Simulation summary

amorphous SiO₂ surface bearing 4.1 OH groups per nm², RuO4 adsorbed on a full inhibitor layer of methanesulfonic acid (bound by MeSO3H + OH* → CH3SO3* + H2O; 3.4 per nm²), 1.45 nm² surface unit cell; optB88-vdW//r2SCAN+rVV10 (remark: not checked against measurements; one patch of a glass that a learned potential made; the slab has a lower form); energy of molecular adsorption, with negative values meaning bound -0.59 eV